- trigonal ScPd<sub>2</sub>ZnAl<sub>2</sub> [P-3m1]: r²SCAN color coordinate L* 78, CIE 1976 a* coordinate 5, CIELAB yellow-blue coordinate b* 9, C* value in CIELAB color space 10
- orthorhombic Y<sub>4</sub>SiTe<sub>3</sub> [Cmmm]: r2SCAN+rVV10 color coordinate L* 63, CIE 1976 a* coordinate -1, CIELAB yellow-blue coordinate b* 6, C* value in CIELAB color space 6
- LaAu3Zn4 [P4/mmm]: r²SCAN color coordinate L* 85, CIE 1976 a* coordinate 3, CIELAB yellow-blue coordinate b* 4, C* value in CIELAB color space 5
- Sc4Pd5Pt4 [I4/m]: r²SCAN color coordinate L* 77, CIE 1976 a* coordinate 4, CIELAB yellow-blue coordinate b* -2, C* value in CIELAB color space 4